KLu2NbO6 in P2_1/c | PBEsol | hole effective mass mh* harmonically averaged over directions: 2.890 mₑ | G_VRH: 55.11 GPa | Hill-averaged Young's modulus: 143.0 GPa | Poisson's ratio (Voigt–Reuss–Hill average): 0.298 | isotropic aggregate VP: 5.222 km/s
MnCu2Zn in P4/mmm | r²SCAN | density of states N(E) averaged over approximately EF ± 0.4 eV: 0.420 states/eV per atom | largest on-site spin moment: 3.732 μ_B